NbVWMo<sub>2</sub> (No. 11) was studied in DFT (r2SCAN), where its V quadrupolar coupling constant C<sub>Q</sub> (absolute value) equals 0.376 MHz, its maximum vanadium nuclear quadrupole resonance (NQR) frequency equals 0.080 MHz, its EFG V<sub>zz</sub> (W) equals 3.94 ×10²¹ V/m² and its W-site field-gradient asymmetry parameter equals 0.59.

CaHf2F11 (Ibam) was studied in DFT (r2SCAN), where its mean atoms-in-molecules (AIM) basin volume for Ca equals 11.4 Å³, its mean atoms-in-molecules (AIM) basin volume for Hf equals 9.6 Å³ and its mean atoms-in-molecules (AIM) basin volume for F equals 14.9 Å³.

CaIrAl4 (Pmma) was studied in DFT (r2SCAN), where its reflectance at 450 nm equals 56 %, its reflectance at 550 nm equals 57 %, its reflectance at 633 nm equals 54 % and its reflectance at 650 nm equals 53 %.

Within DFT (r2SCAN), V6MnRu5 (Immm) is found to have a DOS at E<sub>F</sub> of 0.94 per eV per atom.

Y<sub>2</sub>GeO<sub>5</sub> (No. 15) was studied in GW (G₀W₀@r²SCAN), where its theoretical band-gap energy equals 6.60 eV.

Within DFT (r2SCAN), Nb2CrMn (P4/mmm) is found to have a maximum ρλ over the transport axes of 11.0 ×10⁻¹⁶ Ω m² and a current spin polarization of -32 %.

Within DFT (r2SCAN), Y<sub>2</sub>Pd<sub>4</sub>CuP<sub>3</sub> (No. 115) is found to have a width of the photon-energy range with hyperbolic dispersion of 0.00 eV and an interband ε<sub>2</sub> averaged over 800–2500 nm of 31.

Within DFT (r2SCAN), La<sub>2</sub>Rh<sub>4</sub>PtSn<sub>3</sub> (No. 115) is found to have an abs. cross section per particle volume (small sphere in water, 400–700 nm) of 19 μm²/μm³ and an abs. cross section per particle volume (small sphere in water, 700–1350 nm) of 5.4 μm²/μm³.

Ag<sub>2</sub>PbRuCl<sub>8</sub> (No. 2) was studied in r²SCAN+rVV10 shifted to the HSE06 gap, where its theoretical absorption onset energy minus bandgap equals 0.00 eV, its photon energy at which the direct absorption coefficient reaches 10 μm⁻¹ equals 0.94 eV, its α at 589 nm (direct transitions only) equals 11 per μm and its limiting efficiency of a 0.5-micrometre-thick solar cell based on the direct absorption spectrum equals 29.6 %.

La<sub>2</sub>Ni<sub>4</sub>GaAs<sub>3</sub> (No. 115) was studied in DFT (r2SCAN), where its Ga quadrupolar coupling constant C<sub>Q</sub> (absolute value) equals 37.1 MHz and its maximum gallium nuclear quadrupole resonance (NQR) frequency equals 18.6 MHz.

Within DFT (r2SCAN), ZnIn<sub>2</sub>Ga<sub>6</sub> (No. 10) (remark: metallic, and in good metals electrons carry most of the heat) is found to have a bulk-to-shear modulus ratio of 4.11, a longitudinal wave velocity of 3.29 km/s, a shear-wave speed c<sub>s</sub> of 1.41 km/s, an average elastic wave velocity v<sub>m</sub> of 1.59 km/s, a T<sub>Debye</sub> of 176 K and a minimum phonon thermal conductivity of 0.47 W m⁻¹ K⁻¹.

Within r²SCAN+rVV10, YSbAt<sub>6</sub> (No. 5) is found to have a theoretical band-gap energy of 2.14 eV.